{"formula": "Si (silicon)", "sg": "Fd-3m", "case": "(110)[001] shear loading, all other σij = 0", "xc": "DFT-PBEsol", "shear component of the Cauchy stress at an imposed shear strain of 1.4% [GPa]": 1.03, "shear component of the Cauchy stress at an imposed shear strain of 3.5% [GPa]": 2.58, "shear component of the Cauchy stress at an imposed shear strain of 7% [GPa]": 5.12, "shear component of the Cauchy stress at an imposed shear strain of 10.5% [GPa]": 7.52, "shear component of the Cauchy stress at an imposed shear strain of 14% [GPa]": 9.74, "shear component of the Cauchy stress at an imposed shear strain of 17.5% [GPa]": 11.7}